Q: What does PBEsol give for Fe₅Ni₇ [#12] (remark: doubtful)?
A: The density of electronic states g(E) within roughly 0.4 eV on either side of the Fermi level is 0.944 states/eV per atom.

Task: estimate the r²SCAN result for Ba₆Bi₃N₂ [#139] (-2% uniaxial deformation along [110]).
Answer: density of electronic states g(E) within roughly 0.4 eV on either side of the Fermi level 1.172 states/eV per atom, ΔE vs. the undeformed cell 1.897 meV/atom and stress along the uniaxial loading direction (positive for tension) -0.881 GPa

Q: What does HSE06 give for Ga2AlN2Sb [P63mc] (remark: doubtful)?
A: The density of electronic states g(E) within roughly 0.4 eV on either side of the Fermi level is 0.140 states/eV per atom.

Q: What does HSE06 give for CeCuHf2N4 [Cmcm] (+0.8% biaxial strain in the (001) plane)?
A: The density of electronic states g(E) within roughly 0.4 eV on either side of the Fermi level is 0.102 states/eV per atom, the electron spin polarization in an energy window around EF is 52.61 % and the maximum spin magnetic moment on a single atom is 0.778 Bohr magnetons.

Q: What does PBEsol give for Ru₆Al₅Sn [#65]?
A: The density of electronic states g(E) within roughly 0.4 eV on either side of the Fermi level is 0.708 states/eV per atom.

Q: What does r²SCAN give for ZrNbV4 [Cm]?
A: The density of electronic states g(E) within roughly 0.4 eV on either side of the Fermi level is 1.523 states/eV per atom.

Task: estimate the r²SCAN result for Ba5Sr3Ca2Zn2 [I4mm] (I4mm order with 29% unlike pairs).
Answer: density of electronic states g(E) within roughly 0.4 eV on either side of the Fermi level 1.231 states/eV per atom and energy per atom referenced to the Imm2 atomic arrangement 8.875 meV/atom

Q: What does PBEsol give for Sr₃Cu₂Fe₂O₅S₂ [#139] (+1% equibiaxial strain in (001))?
A: The density of electronic states g(E) within roughly 0.4 eV on either side of the Fermi level is 0.319 states/eV per atom, the electron spin polarization in an energy window around EF is -26.25 %, the maximum spin magnetic moment on a single atom is 3.102 Bohr magnetons, the ΔE vs. the undeformed cell is 1.633 meV/atom and the mean in-plane stress (negative in compression) is 1.943 GPa.

Task: estimate the SCAN+rVV10 result for Sc₃As₂Te [#194].
Answer: density of electronic states g(E) within roughly 0.4 eV on either side of the Fermi level 0.303 states/eV per atom

Task: estimate the LDA result for Zr₈Fe₃Pt [#21] (strained +1.2% in shear between [001] and [010]).
Answer: density of electronic states g(E) within roughly 0.4 eV on either side of the Fermi level 1.107 states/eV per atom

Q: What does PBEsol give for LuB₁₂ [#225] (remark: doubtful)?
A: The density of electronic states g(E) within roughly 0.4 eV on either side of the Fermi level is 0.074 states/eV per atom.

Task: estimate the BEEF-vdW result for anticotunnite Mg₂Si (+0.8% uniaxial deformation along [001]).
Answer: density of electronic states g(E) within roughly 0.4 eV on either side of the Fermi level 0.220 states/eV per atom, ΔE vs. the undeformed cell 0.498 meV/atom and stress along the uniaxial loading direction (positive for tension) 0.864 GPa

Task: estimate the rev-vdW-DF2 result for Hf₃TaS₂Se₄Te₂ [#156].
Answer: density of electronic states g(E) within roughly 0.4 eV on either side of the Fermi level 0.529 states/eV per atom

Task: estimate the vdW-DF2 result for Zr₇Cr₆ [#166].
Answer: density of electronic states g(E) within roughly 0.4 eV on either side of the Fermi level 1.208 states/eV per atom

Q: What does PBEsol give for Cr₄ZrSe₈ [#164] (nonmagnetic calculation)?
A: The density of electronic states g(E) within roughly 0.4 eV on either side of the Fermi level is 1.246 states/eV per atom and the energy relative to the FM-initialized state is 526.9 meV per Cr atom.

Task: estimate the HSE06 result for AuCu₂GeTe₄ [#42].
Answer: density of electronic states g(E) within roughly 0.4 eV on either side of the Fermi level 0.363 states/eV per atom

Task: estimate the PBEsol result for MnPd₈ [#139] (FM spin arrangement).
Answer: density of electronic states g(E) within roughly 0.4 eV on either side of the Fermi level 1.308 states/eV per atom, electron spin polarization in an energy window around EF 14.88 % and maximum spin magnetic moment on a single atom 3.886 Bohr magnetons

Q: What does PBEsol give for Sc₆PAs₅ [#12]?
A: The density of electronic states g(E) within roughly 0.4 eV on either side of the Fermi level is 0.154 states/eV per atom.

Q: What does WC give for pyrite IrO₂?
A: The density of electronic states g(E) within roughly 0.4 eV on either side of the Fermi level is 0.622 states/eV per atom.

Q: What does r²SCAN give for MnPd₅ [#38] (+1.5% uniaxial deformation along [100])?
A: The density of electronic states g(E) within roughly 0.4 eV on either side of the Fermi level is 1.191 states/eV per atom, the ΔE vs. the undeformed cell is 1.802 meV/atom and the stress along the uniaxial loading direction (positive for tension) is 2.427 GPa.

Task: estimate the PBEsol result for Y₅Nb₂O₁₂ [#12] ((001) biaxial strain, ε∥ = +2%, ε⊥ = 0).
Answer: density of electronic states g(E) within roughly 0.4 eV on either side of the Fermi level 0.087 states/eV per atom and mean in-plane stress (negative in compression) 7.051 GPa

Q: What does vdW-DF3-opt2 give for Au₈Ba₂Bi₃Sb [#6]?
A: The density of electronic states g(E) within roughly 0.4 eV on either side of the Fermi level is 0.313 states/eV per atom.

Q: What does r²SCAN give for Hf₁₀Si₆C [#162]?
A: The density of electronic states g(E) within roughly 0.4 eV on either side of the Fermi level is 0.464 states/eV per atom.

Task: estimate the r²SCAN result for Hf₂Zr₆ON [#123] (P4/mmm-type order, 67% pairs of dissimilar atoms).
Answer: density of electronic states g(E) within roughly 0.4 eV on either side of the Fermi level 0.753 states/eV per atom and energy per atom referenced to the Fm-3m atomic arrangement 2.014 meV/atom

Task: estimate the AM05 result for Hf₄Ta₄MnFe₇ [#215].
Answer: density of electronic states g(E) within roughly 0.4 eV on either side of the Fermi level 0.736 states/eV per atom, electron spin polarization in an energy window around EF 37.99 % and maximum spin magnetic moment on a single atom 0.625 Bohr magnetons

Task: estimate the PBEsol result for Sr₂ZrBiO₆ [#14] (-0.75% uniaxial deformation along [010]).
Answer: density of electronic states g(E) within roughly 0.4 eV on either side of the Fermi level 0.207 states/eV per atom, ΔE vs. the undeformed cell 0.466 meV/atom and stress along the uniaxial loading direction (positive for tension) -1.231 GPa

Q: What does PBEsol give for HfZr₆N₇ [#166] (pressurized to 9 GPa)?
A: The density of electronic states g(E) within roughly 0.4 eV on either side of the Fermi level is 0.313 states/eV per atom.

Q: What does PBEsol give for W2Se [C2/m] (on the lattice of Nb2Se)?
A: The density of electronic states g(E) within roughly 0.4 eV on either side of the Fermi level is 0.588 states/eV per atom.

Q: What does rMS-RPBEl give for Nb₄Co₃Ni₃Ga₂ [#6]?
A: The density of electronic states g(E) within roughly 0.4 eV on either side of the Fermi level is 1.109 states/eV per atom.

Task: estimate the PBEsol+D3(BJ) result for P [#205] (pressurized to 4.5 GPa) (remark: doubtful).
Answer: density of electronic states g(E) within roughly 0.4 eV on either side of the Fermi level 0.330 states/eV per atom

Task: estimate the optB88-vdW result for La2Fe4AsPN2 [Amm2] (spins ferromagnetic).
Answer: density of electronic states g(E) within roughly 0.4 eV on either side of the Fermi level 0.785 states/eV per atom and maximum spin magnetic moment on a single atom 0.007 Bohr magnetons

Task: estimate the PBEsol result for Ti₃GeN₂ [#194] (-0.75% equibiaxial strain in (11-20)).
Answer: density of electronic states g(E) within roughly 0.4 eV on either side of the Fermi level 0.448 states/eV per atom, ΔE vs. the undeformed cell 1.755 meV/atom and mean in-plane stress (negative in compression) -3.256 GPa